Computed values

trigonal GdNiZn (P31m, No. 157), Al_Ni defect (9-fold site), on 1 of 9 sublattice sites by r2SCAN → N(E) within ~0.4 eV of EF 0.649 states/eV per atom, spin polarisation near the Fermi level 7.52 %, total spin moment ms of the cell 66.51 μB, max. atomic spin moment ms 6.899 μB
h-W₂N₃, B_N defect (3-fold site), on 1 of 24 sublattice sites by LDA → N(E) within ~0.4 eV of EF 0.250 states/eV per atom
cubic LaAgZn₂ (Fm-3m, No. 225), (110) surface plane, 12.1-Å-thick slab by HSE06 → N(E) within ~0.2 eV of EF 0.416 states/eV per atom
monoclinic Sn₅Ge₄Si (Cm, No. 8), V_Sn⁰ defect (site 2 of 5), 30-atom supercell, referenced to the pure elements by r2SCAN → E_form 1.84 eV
IrAs3 (Im-3), Pb substituting for As, 1 in 24 by r2SCAN+SOC → substitution energy E_sub 1.86 eV
monoclinic CaBiS₂Br (C2/m, No. 12), (010) surface plane, 8.0-Å-thick slab by HSE06 → mean distance to the closest neighbouring atom 2.641 Å, film thickness measured between the outermost atomic centers 6.791 Å, shortest interatomic contact 2.507 Å
InGeTe3 (P21/m) by vdW-DF3-opt1 → calculated electronic band gap 0.00 eV
monoclinic CdZn₃Se₂Te₂ (Cm, No. 8), (010) surface plane, 6.3-Å-thick slab by r2SCAN → CBM depth below vacuum 3.48 eV